According to r2SCAN, BaGaAsO (P6_3mc, no. 186) (at a temperature of 300 K) has a lattice thermal conductivity along the a axis of 7.5 W/mK, a b-axis lattice thermal conductivity of 7.5 W/mK and a κ_L,c of 3.8 W/mK.

At the r2SCAN+rVV10 level, BaSrMgSbAs (Cmc21) shows a √⟨u_a²⟩ of As at 298 K of 0.093 Å, an rms displacement of As along the b axis at 298 K of 0.112 Å and a root-mean-square displacement of arsenic along the c axis at 298 K of 0.110 Å.